First-principles data

SiH(OH)₂-SiH₃ + ClO⁻ reaction in water (Si–Si bond oxidation, silicon cluster model), multistep oxidation in 1 M etchant with 3 extra explicit solvent waters / ωB97M-V/SMD//B3LYP-D4 (remark: this method missed its lab check; only the oxidant's O transfer was searched, and its Cl transfer may be much faster) / ΔE‡_elec(gas) contribution to ΔG‡ (25 °C): -88.3 kJ mol⁻¹ / solvation part of ΔG_act (continuum model, T = 25 °C): 57.7 kJ mol⁻¹ / ZPE contribution to ΔG‡ at 25 °C: 11.2 kJ mol⁻¹ / thermal enthalpy term in the activation free energy at 25 °C: -1.6 kJ mol⁻¹ / entropy correction (-TΔS) to the Gibbs activation energy at 25 °C: 56.8 kJ mol⁻¹
Al-N hydrolysis step in acidic wet etching of AlN (modeled by the Al(OH)₂(H₂O)-NH₂ cluster) with aqueous H₃O⁺, 3 extra explicit H2O, [etchant] = 1 M, hydrolysis pathway / ωB97M-V/SMD//B3LYP-D4 (remark: this method missed its lab check; the metal has fewer neighbors than in many solids, so may react far more easily than its film; the metal may hold too few waters; ωB97M-V's barriers on metals are below measured ones) / ΔE‡_elec(gas) contribution to ΔG‡ (25 °C): 27.9 kJ mol⁻¹ / solvation part of ΔG_act (continuum model, T = 25 °C): 23.7 kJ mol⁻¹ / ZPE contribution to ΔG‡ at 25 °C: -10.4 kJ mol⁻¹ / thermal enthalpy term in the activation free energy at 25 °C: 1.4 kJ mol⁻¹ / entropy correction (-TΔS) to the Gibbs activation energy at 25 °C: -4.2 kJ mol⁻¹